FeIr2Al3 (space group P4/mmm) by GGA-PBEsol => compression modulus 230 GPa
HfZrGeP (space group R3m) by PET-OMat-S (machine-learned potential) => compression modulus 118 GPa
MnZn3Se4 (space group P-43m) by GGA-PBEsol => compression modulus 33 GPa
La₂Pd₂Sn (space group Immm) by GGA-PBEsol => compression modulus 87 GPa